DFT results

* bare, distorted (100) surface of cubic TaN, O atom (bonded to C, and to Ta of the surface; O-C 1.28 Å, O-surface Ta 2.10 Å; one of 2 alike) of intact adsorbed Mo(CO)6, 0.65 nm⁻² coverage: r²SCAN on r²SCAN+rVV10 geometries (remark: the thin slab distorts; the surface is metastable, as it has a lower form) ground-state q_Bader(O) -1.19 e, net Bader charge of the core-ionized oxygen atom, core-hole charge included -0.76 e, number of electrons gained by the adsorbate on core-hole formation from Bader analysis, which overestimates the charge transfer 0.86
* amorphous Ga₂O₃, Ga atom (neighbours O at 1.82, 1.92, 1.94 and 1.95 Å; H at 1.77 Å; nearest metal Ga at 3.10 Å; 1.77 Å from the defect) at interstitial H (charge 0; as H on metal; nearest metals Ga at 1.8 Å, Ga at 2.3 Å, Ga at 2.7 Å, Ga at 3.0 Å and Ga at 3.0 Å): LAK on r²SCAN geometries (remark: a learned potential made the glass; this form is never the stable one in HSE06) s-like net spin within the atom's PAW radius -0.006 electrons, p contribution to the atom's net spin in its projector augmented-wave (PAW) sphere 0.001 electrons, local d spin magnetization in the PAW sphere 0.019 electrons
* Ru(101̄1) with adsorbed CH₃OH: RPBE//rev-vdW-DF2 (remark: the same calculation in rev-vdW-DF2 missed its lab check) E_ads (negative if bound) -0.23 eV, reaction energy to form it from the gases CH₄, H₂O and H₂ 1.06 eV
* clean Mo(110), surface Mo atom (bonded to H and 10 Mo, and to B of the adsorbate; 0.1 Å above the adsorbate-free surface's top heavy atom; one of 3 alike) beside reacted B2H6 (split into B2H5 (on Mo) and H (on Mo)), 0.89 nm⁻² coverage: PBEsol ΔSCF on r²SCAN+rVV10 geometries (remark: its lab check passed, but had no case like this; other products may be lower) Mo 3d5/2 core-electron binding energy (CEBE) from EF on a scale anchored to one measured line 227.81 eV, Mo 3d5/2 core-level shift with respect to the substrate line -0.09 eV
* the reaction AlH(CH3)2F* + TiF3* → Ti(CH3)F3* + AlH(CH3)F* on Al-terminated γ-TiAl(110): rev-vdW-DF2 (remark: the barrier may be too low, as DFT didn't follow the whole path) breaking Al-C bond distance at the TS 2.74 Å, dTS(C-Ti), forming bond 2.16 Å, ν‡ (magnitude of the imaginary frequency, fixed slab) 137 cm^-1, net Bader charge of the adsorbate at the transition state -2.20 e, zero-point energy contribution to the forward activation barrier 0.02 eV
* gaseous Se(CF3), name: (trifluoromethyl)selenium: ωB97M-V//ωB97X-D3(BJ) Se 4p character of the excess-electron orbital in the relaxed anion 93 %, r_rms of the extra electron's orbital in the relaxed anion 1.5 Å
* aqueous oxidation of the Si-Si bond of SiH-Si under the dimer of a nine-atom cage cut from Si(100) and capped with H (a cluster model of silicon) by HO2⁻, with 3 extra water molecules treated explicitly, 1 mol L⁻¹ etchant, oxidation via a multistep mechanism: ωB97M-V/SMD//B3LYP-D4 (remark: this method missed its lab check; the vibrations don't confirm a saddle) electronic energy of the first transition state (Si-O bond formation) relative to the separated reactants -21.9 kJ mol⁻¹
* amorphous HfO₂ with 6.7 OH per 100 Å² of surface, reaction C5HF6O2* + H* → Hhfac at a full inhibitor layer of hexafluoroacetylacetone (enol) (bound by Hhfac + OH* → C5HO2F6* + H2O; 2.5 per nm²), cell footprint 1.19 nm²: transition-state theory on HSE06-D3(BJ)//r²SCAN+rVV10 (remark: r2SCAN+rVV10 missed its lab check on layers' densities and losses; one patch of a glass that a learned potential made) kB T² d ln k_fwd/dT at 250 °C 1.70 eV, log10 of the first-order rate constant of the forward reaction in s⁻¹ at 250 °C -3.0, base-10 logarithm of the reverse rate coefficient in s⁻¹ at 250 °C 12.8
* amorphous TiO₂ with 4.1 OH per 100 Å² of surface, reaction O-H* + HfCl4 → O-HfCl3* + HCl at a full inhibitor layer of butanethiol (bound by BuSH + OH* → C4H9S* + H2O; 2.7 per nm²), cell footprint 1.46 nm²: r²SCAN+rVV10 (remark: an unconfirmed saddle; one patch of a glass that a learned potential made) H–Cl distance of the forming or breaking bond in the activated complex 1.35 Å, Hf–O distance of the forming or breaking bond in the activated complex 2.08 Å, O–H distance of the forming or breaking bond in the activated complex 1.68 Å, Hf–Cl distance of the forming or breaking bond in the activated complex 3.08 Å
* fcc Cu(111) / Hf-terminated CuAl2-type Hf2Si(110) junction, stacking from bottom to top, 13:3 coincidence cell, strain ≤ 0.9%, close-packed rows rotated by 11° from one crystal to the next: r²SCAN + Landauer transport (remark: this method missed its lab check on sharp joins of pure metals; an idealized interface; it has moments that may be an artifact) specific resistance 3.80 fΩ m², electron reflection coefficient R (mean), bottom Cu side incidence 85.0 %, mean reflection probability, electrons incident from upper Hf₂Si 42.1 %, Landauer conductance divided by cross-sectional area 0.1671 ×10¹⁵ S/m²
* regular O site near the interface between amorphous In₂O₃ and amorphous HfO₂ on top of it, 2.4 Å into the amorphous In2O3 from interface 1, total charge +1, reaction: O-H → H on another O, sought towards the channel's middle: HSE06 (remark: one path at one site in one model; not checked against measurements) forward reaction barrier 0.32 eV, back-reaction barrier, Eb,rev 1.56 eV, total-energy change from initial to final state -1.24 eV
* amorphous In-Ga-Zn-O (In:Ga:Zn = 4:2:3), Ga atom (bonded to 4 O at 1.81 to 1.87 Å), quenched sample no. 3, free of defects: r²SCAN with semicore states (remark: such values missed their lab check; a learned potential made the glass) ⁷¹Ga quadrupolar coupling constant C_Q 9.4 MHz
* short-circuited Ta(110)/wurtzite AlN(0001)/Ta(110) capacitor, thickness 8 cation planes, bcc-Ta strained in plane to the ferroelectric, atomically sharp interfaces, monodomain: r²SCAN+rVV10 (remark: the same calculation in HSE06 missed its lab check) electron Schottky barrier height with polarization pointing away from the interface 2.07 eV, Schottky barrier for electrons ΦBn (P toward the contact) 2.73 eV, φBp at the interface where P points from the electrode into the film 2.88 eV, Schottky barrier for holes ΦBp (P toward the contact) 2.21 eV
* the gas-phase ligand exchange WO2Cl2 + Al(CH3)3 → WO2(CH3)Cl + Al(CH3)2Cl: ωB97X-D3(BJ) distance between the W and Cl atoms of the reacting bond in the first reactant 2.25 Å, Mayer bond order of the reacting W-Cl bond in the first reactant 1.09, Hirshfeld charge of W in the first reactant 0.78 e, Al–C bond length (reacting bond, second reactant) 1.96 Å, BO_Mayer(Al–C) of the reacting bond in reactant 2 1.05, q_Hirshfeld(Al) in reactant 2 0.59 e
* e + ReBr → Re+ + Br- + e (ion-pair production, gas phase): CCSD(T)//ωB97X-D3(BJ) (remark: not checked against measurements; a ground state's spin is unsure) reaction threshold energy from thermochemistry at 0 K 6.96 eV
* pyridine adsorbed on bare amorphous InGaZnO4, coverage 0.86 per nm², intact: RPBE-D3//r²SCAN+rVV10 (remark: not checked against measurements; one small patch, and a learned potential made the glass) adsorption energy E_ads (negative = exothermic) -1.69 eV
* amorphous In-Ga-Zn oxide (In:Ga:Zn = 1:1:2), O atom (bonded to 4 Zn; 3.06 Å from the defect) at interstitial H (charge -1; as H on metal; nearest metals Ga at 1.6 Å, Zn at 2.1 Å, Zn at 3.0 Å, In at 3.2 Å and Zn at 3.3 Å): r2SCAN (remark: not checked against measurements; a learned potential made the glass; usually not the lowest form at this charge; includes a lasting rearrangement of the glass; without the cell's charged background, about 0.2 eV higher per unit of positive charge; with the core hole its sign may differ) initial-state O 1s binding energy relative to the average for oxygen in the defect-free film 0.25 eV, initial-state ΔBE(O 1s) vs. the same atom without the defect -0.01 eV
* Al₃Zr (zirconium trialuminide) (Pm3̄m), jump of one host Al atom into a neighboring Al vacancy, jump vector (0.5, 0.5, 0) in fractional coordinates, jump length 2.89 Å: RPBE (remark: not checked against measurements) migration energy Em 0.88 eV
* amorphous AlF₃, reaction Al(Me2amd)2* + F* + H(Me2amd)(g) → Al(Me2amd)3* + HF(g) (Me2amd = N,N'-dimethylacetamidinate) at a top Al atom (originally bonded to 5 F), simulation cell with a 1.39 nm² cross-section parallel to the surface: ωB97M-V//r²SCAN+rVV10 (remark: not checked against measurements; a state may be metastable; one site of one small amorphous model) reaction energy of the ligand's uptake 1.34 eV
* Hf₀.₅Zr₀.₅O₂ in the polar orthorhombic Pca2_1 phase, (111) thin film under +2% biaxial strain, one quasirandom Hf₁₆Zr₁₆O₆₄ supercell: LDA (remark: not checked against measurements) a-axis length 5.243 Å, cell parameter b 5.038 Å, c-axis length 5.046 Å
* amorphous In-Ga-O with In:Ga = 1:2, O atom (bonded to 2 In and 2 Ga; 2.51 Å from the defect) at an O vacancy (charge 0; the missing O was bonded to 1 In and 2 Ga; nearest metals Ga at 1.6 Å, Ga at 1.7 Å, In at 2.2 Å, In at 3.3 Å and Ga at 3.5 Å): r2SCAN (remark: such values missed their lab check; a learned potential made the glass) C_Q (e²qQ/h) of ¹⁷O 2.63 MHz, quadrupolar asymmetry parameter ηQ 0.77
* ordered Hf₀.₅Zr₀.₅O₂ (P1̄), substitutional S on the O site (SO), ordered alloy, Wyckoff 2i, site environment 1 Hf + 2 Zr + 1 O, d_avg = 2.20 Å: r2SCAN sulfur Bader net charge at a total defect charge of +6 2.58 e, sulfur Bader net charge at a total defect charge of +4 0.90 e, sulfur Bader net charge at a total defect charge of +2 -0.13 e, sulfur Bader net charge at a total defect charge of 0 -1.14 e
* perovskite SrTiO3 with 1 Sr vacancy and 1 O vacancy in 4 formula units, lowest arrangement found, stress-free, space group P1, pseudocubic axes a ≤ b ≤ c, single domain at 0 K and fixed strain: r²SCAN+rVV10 with PBEsol's Born charges and ε∞ (remark: this method missed its lab check; functionals disagree over twofold along one direction; functionals disagree on whether it's polar; the cell is polar, so this may be a frozen ferroelectric's response; omits the quantum motion that keeps real SrTiO3 non-polar) lowest principal static dielectric constant 18.5, second-largest principal static dielectric constant 36.7, largest principal static dielectric constant 65.7
* isolated neutral Mg–Cd atom pair, spin-polarized (unrestricted), lowest state found: scalar-relativistic r²SCAN Nα − Nβ at R = 0.2 Å 0.00, Nα − Nβ at R = 0.25 Å 0.00, Nα − Nβ at R = 0.3 Å 0.00, Nα − Nβ at R = 0.35 Å 0.00, Nα − Nβ at R = 0.4 Å 2, Nα − Nβ at R = 0.45 Å 2